According to DFT-r2SCAN, rhombohedral InCr3Re2Se8 [R-3m, No. 166] has a net spin moment of 0.00 Bohr magnetons per atom.
At the DFT-HSE06 level, monoclinic Ca7W4O19 [C2/m, No. 12] shows a net spin moment of 0.00 Bohr magnetons per atom.
At the r2SCAN+rVV10 level, orthorhombic KHgCl3 [Pnma, No. 62] shows a net spin moment of 0.00 Bohr magnetons per atom.
According to r2SCAN+rVV10, monoclinic SnIrTe [P21/c, No. 14] has a net spin moment of 0.00 Bohr magnetons per atom.
According to r2SCANh, rhombohedral KLuO2 [R-3m, No. 166] has a net spin moment of 0.00 Bohr magnetons per atom.
According to r2SCAN+rVV10, Pb4SiS6 [Cc] has a net spin moment of 0.00 Bohr magnetons per atom.
At the DFT-r2SCAN level, tetragonal HfTaPd6 [P4/mmm, No. 123] shows a net spin moment of 0.00 Bohr magnetons per atom.
At the PBE0 level, orthorhombic Li2TiSiO5 [Pnma, No. 62] shows a net spin moment of 0.00 Bohr magnetons per atom.
At the r2SCAN+rVV10 level, monoclinic ZnBeGe2N4 [Pc, No. 7] shows a net spin moment of 0.00 Bohr magnetons per atom.
According to r2SCANh, Be3N2 [P63/mmc] has a net spin moment of 0.00 Bohr magnetons per atom.
According to r2SCAN+rVV10, orthorhombic RbScF4 [Cmcm, No. 63] has a net spin moment of 0.00 Bohr magnetons per atom.
At the DFT-r2SCAN level, tetragonal CuCd2InS4 [I-42m, No. 121] shows a net spin moment of 0.00 Bohr magnetons per atom.
According to DFT-r2SCAN, Cu3GeSe4 [I-42m] has a net spin moment of 0.00 Bohr magnetons per atom.
According to HSEsol, orthorhombic BaZn2O3 [Immm, No. 71] has a net spin moment of 0.00 Bohr magnetons per atom.
According to DFT-r2SCAN, tetragonal RbAgO [I4/mmm, No. 139] has a net spin moment of 0.00 Bohr magnetons per atom.
According to DFT-PBEsol, orthorhombic TiNbO4 [Cmmm, No. 65] has a net spin moment of 0.00 Bohr magnetons per atom.